First-principles data

| compound | space group | functional | result |
|---|---|---|---|
| AgMg2GeTe4 | I-42m | r²SCAN+rVV10 | unscreened intraband plasma energy 1.68 eV; lowest unscreened intraband plasma energy over electric-field directions 1.18 eV; position of the lowest plasmon resonance 0.60 eV; onset of interband transitions 1.09 eV; width of the transparency window above the plasmon 0.49 eV; opaque-surface solar absorptance α_sol 74 % |
| Cs6Mn3Cl14 | P3 | HSE06 | theoretical smallest direct gap 1.25 eV |
| Ba4AsP2 | I-42d | r²SCAN+rVV10 | resistivity–mean free path product along the worst axis 53.1 ×10⁻¹⁶ Ω m²; current spin polarization -21 % |
| TiPd6Cu2 | C2/m | r2SCAN | PDOS(EF) of titanium 3d orbitals per eV per atom of Ti 0.63; PDOS(EF) of palladium 4d orbitals per eV per atom of Pd 0.28; PDOS(EF) of copper 3d orbitals per eV per atom of Cu 0.10 |
| C4H10N14O3 | P-1 | r²SCAN+rVV10 | mh* along a 2.3 m_e; effective hole mass at 5 degrees from the direction perpendicular to the a–c plane 46 m_e |
| Cr2NiRh5 | I4/mmm | r2SCAN | site-resolved magnetic moment (Cr) 2.74 μ_B; site-resolved magnetic moment (Ni) -0.88 μ_B |
| Y2Au4Zn3In | P-4m2 | r2SCAN | L* value 82; CIE a* 5; b* coordinate in CIELAB colour space 18; C* 19 |
| Mg(NO3)3 | Cc | r2SCAN | shortest N–O bond length 1.22 angstrom; shortest Mg–O bond length 2.06 angstrom |